low-density a-InGaZnO4 (ρ = 5.53 g/cm³), O atom (bonded to 1 In and 2 Zn at 1.87 to 2.07 Å), defect-free, quenched sample 8
functional: r2SCAN with semicore states
remark: such values missed their lab check; a learned potential made the glass
¹⁷O quadrupole coupling constant (C_Q): 3.36 MHz

amorphous In-Ga-Zn oxide (In:Ga:Zn = 2:1:2), O atom (bonded to 3 In and 1 Zn; 3.06 Å from the defect) at an O vacancy holding one H (charge -1; as H on metal; the missing O was bonded to 3 In; nearest metals In at 2.1 Å, In at 2.1 Å, In at 2.2 Å, Ga at 3.3 Å and In at 3.3 Å)
functional: r2SCAN
remark: such values missed their lab check; a learned potential made the glass; metals trap two of the electrons, and in HSE06 such forms are almost never as stable as charge +1
¹⁷O quadrupole coupling constant (C_Q): 1.79 MHz
electric field gradient asymmetry parameter: 0.36